Calculated properties

crystal	case	theory	remark	core-level Ru 3d5/2 binding energy (from the Fermi level, calibrated to one measured line) [eV]	core-level Ru 3d5/2 binding-energy shift (relative to the substrate's own line) [eV]	initial-state part of the Ru 3d5/2 shift (relative to the substrate's own line) [eV]	final-state (screening) part of the Ru 3d5/2 shift (relative to the substrate's own line) [eV]
bare Ru(0001)	surface Ru atom (bonded to H and 9 Ru, and to C of the adsorbate; 0.1 Å above the adsorbate-free surface's top heavy atom) beside the adsorbed product of the step RuCp2 → C10H9Ru* + H* (RuCp2 dissociates at a C-H bond of a ring), coverage 0.99 per nm²	r²SCAN ΔSCF on r²SCAN+rVV10 geometries	its lab check passed, but had no case like this; the product may have lower forms	279.84	-0.15	-0.14	-0.01